DFT results

PBEsol run on (311)-oriented Au surface, 11.1 Å thick finished: average nearest-neighbor distance ⟨dNN⟩ = 2.808 Å, vertical distance between the film's topmost and bottommost nuclei = 9.531 Å, minimum interatomic distance = 2.773 Å
r²SCAN run on AgAl (Pm) finished: a-axis lattice constant = 5.592 Å, b = 2.907 Å, length of lattice vector c = 8.083 Å
LDA run on SiGe3 (Cmcm) finished: atomic volume = 21.9 Å³/atom
MACE-MPA-0 (machine-learned potential) run on zinc-blende CdS (F-43m, no. 216) finished: GH = 14.18 GPa, VRH Young's modulus = 38.97 GPa, elastic constant C11 = 60.13 GPa, elastic constant C12 = 47.02 GPa, elastic constant C44 = 23.63 GPa, νH = 0.374; vs measured: CdS (P63mc): shear modulus = 15 GPa, Young's modulus = 42 GPa, Poisson's ratio = 0.38
r²SCAN run on AgAu7 (Fm-3m, no. 225) finished: a-axis lattice constant = 8.241 Å
vdW-DF-C09 run on Cs3SnPb2Br9 (P-3m1) finished: atomic volume = 38.8 Å³/atom
PBE run on Hf4ZrN5 (Immm), (010) surface, 4.5 Å film (remark: doubtful) finished: DOS within ~0.2 eV of EF = 0.467 states/eV per atom
PBE+D3 run on In2GaSe2S, sheet (remark: doubtful) finished: electron affinity χ = 4.22 eV